DFT results

| compound | space group | case | theory | remark | result |
|---|---|---|---|---|---|
| Nb3S2O2 | Pm | P substituting for S (site 3 of 4), 25% P | DFT (LDA) | - | density of states N(E) averaged over approximately EF ± 0.4 eV 0.422 states/eV per atom |
| W4GeSi7 | Amm2 | - | revPBE | - | density of states N(E) averaged over approximately EF ± 0.4 eV 0.151 states/eV per atom |
| LiBC5 | Amm2 | neutral C vacancy (site 1 of 3), 28-atom cell | DFT-PBE | - | density of states N(E) averaged over approximately EF ± 0.4 eV 0.099 states/eV per atom |
| Ta4NbC5 | C2/m | - | DFT-PBEsol | - | density of states N(E) averaged over approximately EF ± 0.4 eV 0.325 states/eV per atom |
| TiVO4 | #65 | Va_O^0 (next to 2 Ti and 1 V), 24 atoms/cell | DFT-PBE | - | density of states N(E) averaged over approximately EF ± 0.4 eV 0.476 states/eV per atom; spin polarisation in the vicinity of the Fermi level 86.61 %; total magnetic moment per cell 5.998 μB; largest atomic spin magnetic moment 1.435 μB |
| SnGeSi | #156 | Ge_Si^0 (next to 3 Ge and 1 Sn), 24 atoms/cell | DFT-PBEsol | doubtful | density of states N(E) averaged over approximately EF ± 0.4 eV 0.081 states/eV per atom |
| BaAu2 | #191 | v_Au^0, 36 atoms/cell | DFT-r2SCAN | - | density of states N(E) averaged over approximately EF ± 0.4 eV 0.310 states/eV per atom |
| Ti3TaSi8 | #38 | - | revPBE | - | density of states N(E) averaged over approximately EF ± 0.4 eV 0.354 states/eV per atom |
| In2AlAsSb2 | #156 | Si_In (next to 4 Sb), 25% Si substitution | revPBE | doubtful | density of states N(E) averaged over approximately EF ± 0.4 eV 0.173 states/eV per atom |
| Zr2CN | #166 | Hf_Zr, substitution level 1/14 | DFT-PBEsol | - | density of states N(E) averaged over approximately EF ± 0.4 eV 0.254 states/eV per atom |
| ordered W0.125Mo0.875N | #187 | Bi_Mo (site 4 of 4), 14.3% Bi substitution | DFT-PBEsol | - | density of states N(E) averaged over approximately EF ± 0.4 eV 0.334 states/eV per atom |
| HfZr2TiN4 | Pmm2 | neutral Zr-on-Hf antisite, 32-atom cell | DFT-PBEsol | - | density of states N(E) averaged over approximately EF ± 0.4 eV 0.344 states/eV per atom |
| TaMo3S8 | Imm2 | Sb substituting for S (site 1 of 4), 12.5% Sb | PBE+D3(BJ) | - | density of states N(E) averaged over approximately EF ± 0.4 eV 0.433 states/eV per atom |
| Mo3ReS4Se4 | #6 | Br_S (site 2 of 4), 25% Br substitution | PBE+D3(BJ) | - | density of states N(E) averaged over approximately EF ± 0.4 eV 0.205 states/eV per atom |
| SnGe | Pmma | - | vdW-DF-cx | - | density of states N(E) averaged over approximately EF ± 0.4 eV 0.124 states/eV per atom |
| SiGe2C | P-4m2 | - | GFN1-xTB (tight binding) | - | density of states N(E) averaged over approximately EF ± 0.4 eV 0.129 states/eV per atom; enthalpy of mixing ΔH_mix from the P-4m2 end members Ge3C and Si3C 204.1 meV per atom |